Calculated properties

- Ge2SbInS5 in P3m1, sheet, 2 layers: HSE06@PBE (remark: doubtful) EA 4.57 eV
- GaN3Sc2 in #71, (010) slab, film thickness 8.9 Å: GGA-PBEsol EA 3.23 eV
- O2PbSn in #99, atomically thin sheet, 3 layers thick: r²SCAN (remark: doubtful) EA 5.52 eV
- MoS6Se2W3 in #8, atomically thin sheet, 2 layers thick: PBE+D3(BJ) (remark: doubtful) EA 4.33 eV
- cinnabar-type cadmium telluride, (10-10) slab, film thickness 9.1 Å: GGA-PBE EA 4.34 eV [experiment: CdTe (zinc blende, F-43m): electron affinity 4.28 eV (300 K)]
- ClGaTe in #58, atomically thin sheet, 3 layers thick: r2SCAN+D3(BJ)-ATM EA 4.21 eV
- BrPPt in #156, atomically thin sheet, number of layers: 1: PBE+D3(BJ) (remark: doubtful) EA 4.45 eV
- HfPtSSe3 in #8, atomically thin sheet, 2 layers thick: r²SCAN (remark: doubtful) EA 4.90 eV
- beta-tin nitride in #176, (0001) slab, film thickness 8.6 Å: GGA-PBEsol (remark: doubtful: the cell's symmetry or starting geometry may have kept it from a lower structure) EA 5.74 eV
- InSb, (110) film, about 9 Å thick: PBEsol+D3 EA 3.87 eV
- AlNbO4 in Pbcn, (010) surface, 11.3 Å film: HSE06 EA 3.65 eV
- Mo4Te5Se3, sheet: GGA-PBE (remark: doubtful) EA 3.87 eV
- Ga6S3Se2Te, atomically thin sheet: GGA-PBEsol (remark: doubtful) EA 3.98 eV
- SrPbF4 in R-3m, (11-20) surface, 8.3 Å film: GGA-PBEsol EA 1.38 eV
- Mg2SSe in R3m, (11-20) surface, 10.1 Å film: LDA EA 3.54 eV
- Cd3SeTe2 in #44, (010) slab, film thickness 13.5 Å: HSE06@PBE EA 4.03 eV
- O4SiSn in #65, (010) slab, film thickness 13.0 Å: PBEsol+D3(BJ) EA 5.98 eV
- ilmenite magnesium metastannate, (0001) slab, film thickness 18.8 Å: SCAN EA 3.04 eV
- Pb2SSe in P4/mmm, (110) surface, 9.0 Å film: GGA-PBEsol EA 3.77 eV
- boron nitride in #187, atomically thin sheet, 2 layers thick: SCAN (remark: doubtful) EA 1.14 eV [experiment: BN (cubic, F-43m): electron affinity -0.3 eV]
- AlGa4P5, (100)-cut slab, approximately 9 Å thick, {310} in cubic notation, with indium replacing the outermost gallium: RPBE+D3+SOC EA 3.14 eV
- γ-Y2Si2O7 in P21/c, (010) surface, 5.4 Å film: rev-vdW-DF2 EA 2.76 eV
- β-lithium sulfate, (001) slab, film thickness 8.0 Å: LDA EA 1.59 eV
- tetragonal GeS2 in I-42d, (110) surface, 7.9 Å film: rev-vdW-DF2 EA 4.45 eV